Computed values

MoSi2 (space group I4/mmm, no. 139), isolated [001] wire in vacuum, 1.02 nm in diameter,, 48 atoms per unit cell, composition Mo16Si32, T = 300 K, transport along the wire axis
functional: PBEsol + non-self-consistent spin-orbit coupling on rescaled r2SCAN geometries
remark: not checked against measurements; the k-mesh may miscount a channel
ballistic conductance (Fermi level shifted by -0.2 eV): 7.58 G₀
ballistic conductance (Fermi level shifted by -0.1 eV): 6.01 G₀
ballistic conductance (Fermi level shifted by +0.1 eV): 3.63 G₀
ballistic conductance (Fermi level shifted by +0.2 eV): 4.08 G₀

zinc-blende InP, Sb substituting for In, net charge +1, 1 unpaired e⁻, 1E20 defects/cc, free-carrier scattering omitted
functional: PBEsol (partly with r2SCAN force constants) + T-matrix and Boltzmann transport
remark: the same calculation in r2SCAN missed its lab check on dopants that give free carriers; the defect's scattering is probably a little low; leaves out scattering by the defect's spin or reorientation; from a small supercell, whose images affect the defect strongly
mean phonon-defect scattering rate (0.5 THz): 0.21 ns⁻¹
mean phonon-defect scattering rate (1 THz): 6.8 ns⁻¹
mean phonon-defect scattering rate (1.5 THz): 73 ns⁻¹
mean phonon-defect scattering rate (2 THz): 31 ns⁻¹
mean phonon-defect scattering rate (3 THz): 4.3 ns⁻¹

a regular Si-Si bond near the interface of SiO2 on Si(001) (model 3), 1.6 Å into the Si from interface 1, at a site bonded to 1 O + 3 Si
functional: r²SCAN
remark: one site in one model; shallow levels aren't counted
stable charge across the gap of Si: 0.00 e

amorphous Al2O3 film surface with an areal OH density of 7.2/nm², reaction [C6H6N]* + Mo(C6H6)2 → [C6H6N]Mo(C6H6)* + C6H6 at a full inhibitor layer of aniline (bound by aniline + OH* → C6H6N* + H2O; 4.5 per nm²), 10 Pa gas pressure, 1.11 nm² cell
functional: transition-state theory on r2SCAN+rVV10
remark: not checked against measurements; a higher saddle may lie on the way; a structure isn't fully relaxed; from a constrained structure, not a true saddle; one patch of a glass that a learned potential made; the slab has a lower form; with estimated vibrations
log10 of the reaction probability per collision (250 °C): -50.3

organosilicate glass (SiCOH) with two methyl groups to three Si (modelled as Si27C18O45H54), reaction Si-CH3 + H2 → Si-H + CH4 of one molecule with one Si-CH3 bond, lowest found in a search over such bonds
functional: r2SCAN+rVV10
remark: barely checked against measurements; the glass is a bond-switching model; probably about 0.2 eV too low, to judge by coupled cluster on molecules
transition-state energy (relative to the free gas and the empty glass): 2.80 eV

gas-phase dissociative ionization e⁻ + TaCl4(OEt) → TaCl3(OEt) + Cl⁺ + 2 e⁻
functional: r2SCAN-D4//ωB97X-D3(BJ)
remark: not checked against measurements
thermochemical threshold energy at 0 K: 17.05 eV

wurtzite Ga0.75Sc0.25N with Y on 16.7% of the cation sites, stress-free, one quasi-random Ga28Sc12Y8N48 cell
functional: r2SCAN+rVV10
volume per cation site: 25.88 Å³
c/a ratio: 1.531
mean internal parameter u: 0.3953

Ta3N5 (space group Cmcm, no. 63), Zn substituting for Ta, Wyckoff position 8f, coordinated by 6 N at 2.09 Å on average
functional: HSE
zero phonon line (hole capture at charge 0): 1.15 eV
relaxation energy (hole capture at charge 0): 0.89 eV
mean phonon energy (hole capture at charge 0): 97 meV
classical barrier to nonradiative capture (hole capture at charge 0): 0.02 eV

gas-phase reaction TaCl4(hfac) → TaCl4 + hfac, hfac: hexafluoroacetylacetonato
functional: PBE0-D3(BJ)
remark: not checked against measurements
bond dissociation enthalpy at 298 K: 392.3 kJ/mol
reaction entropy at 298 K and 1 bar: 229 J/(mol K)

amorphous InGaZnO4 (a-InGaZnO4), Zn atom (bonded to 4 O; 3.25 Å from the defect) at an O vacancy (charge +2; the missing O was bonded to 2 In, 1 Ga and 1 Zn; nearest metals Zn at 2.5 Å, In at 2.5 Å, Ga at 2.7 Å, In at 2.8 Å and Zn at 3.1 Å)
functional: r²SCAN
remark: not checked against measurements; a learned potential made the glass; without the cell's charged background, about 0.2 eV higher per unit of positive charge; with the core hole its sign may differ
initial-state Zn 1s binding-energy shift (relative to its element's mean in the defect-free film): -0.05 eV
initial-state Zn 1s binding-energy shift (relative to the same atom without the defect): 0.07 eV

BN (space group F-43m, no. 216), O substituting for N, charge 0, spin 1/2, about Td symmetry, nucleus: O with 4 B at 1.65 Å, part of the defect, 1.65 Å from the atom with the most spin
functional: PBEsol on HSE06 geometries
remark: this charge is never the stable one; may not be the lowest state of this charge; not fully relaxed; the cell is far too small for this state
isotropic ¹⁷O hyperfine coupling a: -180 MHz
axial ¹⁷O hyperfine coupling b (A∥ = a + 2b): 0.00 MHz
quadrupole coupling eQVzz/h of ¹⁷O: 0.00 MHz
net spin on the atom (in its Voronoi cell): 0.020 electrons

α-cristobalite SiO2(101) with 4.9 single silanols per nm², N atom (in C6H20HfN3O3Zr; bonded to 2 C and Zr; one of 3 alike) of the adsorbed product of the step Hf-O-H* + Zr(NMe2)4 → Hf-O-Zr(NMe2)3* + HNMe2 (earlier: HfCl4 binds at O-H and loses Cl as HCl, then H2O replaces the grafted group's Cl with OH, releasing HCl (three times)), coverage 0.61 per nm²
functional: r2SCAN ΔSCF on r2SCAN+rVV10 geometries
remark: its lab check passed, but had no case like this; the product may have lower forms
core-level N 1s binding energy (from the vacuum level of the adsorbate-free surface, calibrated to one measured line): 402.99 eV

ZrHfO4 (space group Pc, no. 7), vacancy–Si complex (V(O)–Si(Hf)), polar orthorhombic phase, Hf and Zr in alternate (001) planes, charge -2, on the O site with 2 Hf at 2.04 to 2.13 Å and 1 Zr at 2.17 Å, atom: O with 1 Si at 1.74 Å, 1 Hf at 2.08 Å and 1 Zr at 2.37 Å, 1.7 Å from the defect
functional: r2SCAN ΔSCF
remark: such values missed their lab check
core-level O 1s binding-energy shift (relative to the same site in the perfect crystal): 0.32 eV
core-level O 1s binding-energy shift (relative to the mean over O's sites in the perfect crystal): 0.10 eV
initial-state part of the O 1s shift (relative to the same site in the perfect crystal): 0.35 eV
final-state (screening) part of the O 1s shift (relative to the same site in the perfect crystal): -0.03 eV

the aqueous reaction HOOCCOOH + Zn(OH)(OGa(OH)2(H2O))(H2O)2 → Zn(OH)(OC(O)(C(O)(OH)))(H2O)2 + Ga(OH)3(H2O), undissociated molecules at 1 mol/L in pure water, no explicit solvent
functional: DLPNO-CCSD(T)/CBS//B3LYP-D4 plus ωB97M-V/SMD solvation
remark: checked against only a few measurements
Gibbs energy of reaction at 25 °C: -5.3 kJ/mol

amorphous In-Zn mixed oxide with a molar In-to-Zn ratio of 1:3, In atom (bonded to 5 O; 3.82 Å from the defect) at an O vacancy (charge +2; the missing O was bonded to 2 In and 2 Zn; nearest metals In at 2.1 Å, Zn at 2.6 Å, Zn at 2.6 Å, In at 2.7 Å and Zn at 3.2 Å)
functional: r²SCAN
remark: not checked against measurements; a learned potential made the glass; includes a lasting rearrangement of the glass; without the cell's charged background, about 0.2 eV higher per unit of positive charge; with the core hole its sign may differ
initial-state In 1s binding-energy shift (relative to its element's mean in the defect-free film): 0.07 eV
initial-state In 1s binding-energy shift (relative to the same atom without the defect): -0.03 eV

formation of W(N(CH3)2)Cl5 and SiH3Cl from WCl6 and SiH3N(CH3)2 by gas-phase ligand exchange
functional: ωB97X-D3(BJ)
activation entropy at 298 K and 1 bar (from separated reactants, singlet path): -208.5 J/(mol K)
zero-point contribution to the activation enthalpy (from separated reactants, singlet path): 12.7 kJ/mol

gas-phase bond fission of WOF yielding WF + O
functional: r2SCAN-D4//ωB97X-D3(BJ)
remark: not checked against measurements
bond dissociation energy at 0 K: 7.83 eV

trigonal YOF, W substituting for Y
functional: HSE
highest stable charge: 3 e
lowest stable charge: -2 e

amorphous mixed oxide of indium, gallium and zinc in the atomic proportions 10:1:1, O atom (bonded to 2 In and 1 Ga; 2.97 Å from the defect) at interstitial H (charge -1; as H on metal; nearest metals In at 1.9 Å, In at 2.3 Å, In at 2.9 Å, Ga at 3.1 Å and Ga at 3.4 Å)
functional: r²SCAN
remark: such values missed their lab check; a learned potential made the glass; usually not the lowest form at this charge
quadrupole coupling C_Q of ¹⁷O: 6.32 MHz
field-gradient asymmetry η: 0.18

oxygen vacancy (V_O) close to the interface between amorphous SiO2 and amorphous InGaZnO4 (model 2), 5.4 Å into the amorphous SiO2 from interface 1, total charge 0, reaction: Si-Si + H2S → Si-SH + H-Si
functional: r2SCAN + transition-state theory with a kT/h prefactor
remark: one path at one site in one model; an end point may not be fully relaxed; more than one step, with one saddle converged; not checked against measurements
log10 of the zero-point-corrected reverse rate per second (at 125 °C): -7.1
log10 of the zero-point-corrected reverse rate per second (at 400 °C): 1.3

NH2 elimination from gaseous TiF3(NH2)⁺ yielding TiF3⁺
functional: ωB97M-V//ωB97X-D3(BJ)
remark: not checked against measurements
dissociation energy at 0 K: 2.75 eV

adsorbate-free Ir(111), surface Ir atom (bonded to 9 Ir, and to C of the adsorbate; 0.1 Å above the adsorbate-free surface's top heavy atom; one of 3 alike) beside the adsorbed product of the step Pt(MeCp)Me3 → C9H15Pt* + H* (Pt(MeCp)Me3 dissociates at a C-H bond of the ring's methyl), adsorbate coverage of 0.98 per nm²
functional: PBEsol ΔSCF on r2SCAN+rVV10 geometries
remark: its lab check passed, but had no case like this; the product may have lower forms
core-level Ir 4f7/2 binding energy (from the Fermi level, calibrated to one measured line): 60.56 eV
core-level Ir 4f7/2 binding-energy shift (relative to the substrate's own line): -0.25 eV

H3PO4 attack on an Y(OH)2(H2O)-OY(OH)2(H2O) cluster representing Y2O3 with Y–O bond rupture in aqueous medium, with 3 extra explicit water molecules and 1 M etchant, route where the new group first attaches to the metal
functional: ωB97M-V/SMD//B3LYP-D4
remark: this method missed its lab check; the metal has fewer neighbors than in many solids, so may react far more easily than its film; the metal may hold too few waters; ωB97M-V's barriers on metals are below measured ones; forms with a further bridge, which can be much lower, were left out
Gibbs energy barrier at 25 °C (largest rise from the reactants or any minimum reached first): 52.9 kJ/mol
log10 of the Eyring rate per bond in s⁻¹ (25 °C, 1 mol/L of etchant): 3.5

Cr adatom on a free-standing 1H-MoTe2 monolayer with a V_Te2 column vacancy (top and bottom Te of the same column missing)
functional: r2SCAN+rVV10
remark: not checked against measurements; assumes that the spin changes freely; leaving the opening costs more
barrier to pass through the sheet from where it lands: 0.85 eV

non-crystalline Si4O5N2, reaction Si-N + H2O → Si-OH + H-N of one molecule with one Si-N bond, at one 1.84 Å bond picked for a low transition state and for a low product, with the attacked Si bonded to 3 O and 1 N, and the leaving N to 3 Si at angles of 110° and 142° to the bond
functional: rev-vdW-DF2 on r2SCAN+rVV10 geometries
remark: barely checked against measurements; a learned potential made the glass; probably about 0.2 eV too low, to judge by coupled cluster on molecules
transition-state energy (relative to the free gas and the empty glass): 0.20 eV
activation barrier (from the molecule's lowest state beside the bond): 0.27 eV

B2H6 adsorbed on germanium (100)-(2×1) terminated with one Cl per dimer atom, non-dissociative adsorption, θ = 0.78 nm⁻²
functional: rev-vdW-DF2//r2SCAN+rVV10
remark: not checked against measurements
adsorption energy (negative if bound): -0.17 eV

gaseous AlMe(nPr), name: methyl(propyl)aluminium
functional: ωB97X-D3(BJ)
Hirshfeld charge on the Al atom: 0.34 e
Hirshfeld charge on the methyl ligand: -0.19 e
Hirshfeld charge on the propyl ligand: -0.15 e
Hirshfeld spin population on the Al atom: 0.78
Hirshfeld spin population on the methyl ligand: 0.10
Hirshfeld spin population on the propyl ligand: 0.12

clean (110)-oriented NiAl surface, Mo atom (in Cl3MoO; bonded to O and 3 Cl, and to Ni and Al of the surface) of reacted MoOCl4 (split into Cl3MoO (on Al and Ni) and Cl (on Al and Ni)), adsorbate coverage of 1.08 per nm²
functional: RPBE ΔSCF on r2SCAN+rVV10 geometries
remark: not checked against measurements; other products may be lower; less sure for a transition metal in a compound
core-level Mo 3d5/2 binding-energy shift (relative to Mo bonded to O and 4 Cl in gaseous MoOCl4, after adding the adsorbate-free surface's work function): -6.12 eV

interface of fcc Rh(111) with overlying CsCl-type NiAl(110), bottom-to-top order, commensurate at 13:7 surface unit cells, ≤0.8% strain, close-packed directions aligned
functional: GGA-PBEsol
remark: the same calculation in r2SCAN missed its lab check; an idealized interface
work of adhesion (between the lower Rh and the upper NiAl): 4.35 J/m²

initially clean beta-Si3N4(10-10) after adsorption of 6.8 × 10¹⁴ HF molecules/cm², cell area 1.32 nm²
functional: r2SCAN+rVV10
remark: a rebuilt layer, which a real surface needn't reach
number of broken back bonds in the cell: 6

CH3CHCH2* → CH3CHCH* + H* on the Si-terminated Mo3Si(110) surface
functional: harmonic transition-state theory on rev-vdW-DF2
remark: this method missed its lab check on barriers
log10 of the forward rate constant in s⁻¹ (200 °C): 7.1
log10 of the forward rate constant in s⁻¹ (300 °C): 8.1
log10 of the forward rate constant in s⁻¹ (400 °C): 8.7
log10 of the backward rate constant in s⁻¹ (300 °C, per site at unit coverages): 8.0
log10 of the reaction probability per collision from the gas (300 °C): -3.3

InGaZnO4 (R3m) with Sn on 4% of the Ga sites (4.9×10²⁰ cm⁻³), crystal with Ga and Zn in separate layers, periodic array of neutral dopants, at the undoped r2SCAN lattice, no spin-orbit coupling
functional: LAK on r2SCAN geometries
remark: the same calculation in HSE06 missed its lab check
calculated change in the band gap on doping (between the host-like band edges): -0.062 eV